## SrSnO3 in Imma, Rh substituting for Sn, 25% Rh
HSEsol results
calculated gap between the highest occupied and lowest unoccupied levels: 1.300 eV
total spin magnetic moment of the cell: 1 μB
max. atomic spin moment ms: 0.631 μB

## Al4 O11 Y4 in Pm, neutral Al self-interstitial (Al_i), 38 atoms per supercell
hybrid DFT (HSE06) results
maximum change in position of a host atom: 0.343 angstrom

## O1 Po1 Sr2 in P4/nmm, (100) surface plane, 9.6 Å slab
DFT (r2SCAN) results
ionization energy: 3.7 eV

## Co1 Fe2 Mn2 in R-3m, (10-11) surface plane, 8.4 Å slab
MACE-MPA-0 (machine-learned potential) results
surface energy per unit area: 2.9 J/m²

## C3 Cr2 Hf2 in C2/m, (001) surface plane, 9.7 Å slab
PET-OMat-S (machine-learned potential) results
surface energy per unit area: 2.1 J/m²

## ScPd2Pb in Fm-3m, Bi substituting for Pb, 12.5% Bi
DFT (PBEsol) results
electronic density of states near the Fermi level (within about 0.4 eV): 0.478 states/eV per atom

## Bi1 Cu2 Pd9 in P4/mmm, neutral vacant Pd site (Va_Pd) (site 3 of 4), 24 atoms per supercell, pure elements as reference
r2SCAN+D3(BJ) results
energy of formation: 1.3 eV

## Al2 Ca1 Cu4 Hf1 in P-6m2, W replacing Hf (W_Hf), site fraction 1/4
AM05 results
remark: doubtful: it includes the strain energy of another functional's geometry
substitutional energy: 2.2 eV

## Br5 Cl1 Cs2 Ir1 in I4mm, Sb replacing Ir (Sb_Ir), site fraction 1/4
r2SCAN+rVV10 results
electronic density of states near the Fermi level (within about 0.4 eV): 0.503 states/eV per atom
degree of spin polarisation around EF: -34.90 %
total spin magnetic moment of the cell: 2.019 μB
max. atomic spin moment ms: 0.404 μB

## Co5 Rh4 in I4/mmm, Zn replacing Co (Zn_Co) (next to 8 Co and 4 Rh), site fraction 1/15
PET-OMat-S (machine-learned potential) results
substitutional energy: -0.3 eV

## Pt2 Rh1 Ti3, film with its surfaces parallel to the (110) planes, ~8 Å thick ({110} of the parent tetragonal lattice), outermost Pt replaced by Au
DFT (r2SCAN) results
electronic density of states near the Fermi level (within about 0.2 eV): 1.176 states/eV per atom

## Cu2 Gd1 In1, film with its surfaces parallel to the (110) planes, thickness ~9 Å, Hf replacing the outermost Gd atoms
hybrid DFT (HSE06) results
magnetic moment: 0.9 μ_B/atom

## Ge2 Hf2 Ti1 in P4/mbm, neutral vacant Hf site (Va_Hf), 30 atoms per supercell, pure elements as reference
PET-MAD-S 1.6 (machine-learned potential) results
energy of formation: 2.9 eV

## niobium monosulfide (NbS) in P3m1, F replacing S (F_S), site fraction 1/18
PET-MAD-S 1.6 (machine-learned potential) results
substitutional energy: 0.2 eV

## PtCoO2 in R-3m
DFT (LDA) results
electronic density of states near the Fermi level (within about 0.4 eV): 0.264 states/eV per atom

## Al2 Co1 Ni2 Ti1 in Cmmm, (010) surface plane, 6.2 Å slab
optPBE-vdW results
electron work function: 5.1 eV